First-principles data

r²SCAN ΔSCF on r²SCAN+rVV10 geometries predicts that a C atom (in C4H13N2OZr; bonded to 3 H and N; one of 4 alike) of the adsorbed product of the step O-Zr(NMe2)3* + H2O → O-Zr(NMe2)2(OH)* + HNMe2 (earlier: Zr(NMe2)4 binds at O-H and loses NMe2 as HNMe2) on monoclinic HfO<sub>2</sub>(-111) hydroxylated to 2.3 bridged and 2.3 terminal OH groups/nm² (surface concentration Γ = 0.76 nm⁻²) (remark: its lab check passed, but had no case like this; the product may have lower forms) has a C 1s binding energy (referenced to the vacuum level of the adsorbate-free surface, calibrated to one measured line) of 290.28 eV.